Calculated properties

crystal	symmetry	theory	formation energy from the elements [eV per atom]
NbVCO	P3m1	r²SCAN	-1.29